Calculations on Li5Cu3Ti3GeO12 (P-1) with r²SCANh (remark: without LO-TO splitting) yield a highest-frequency Γ mode without LO–TO splitting of 778 cm⁻¹.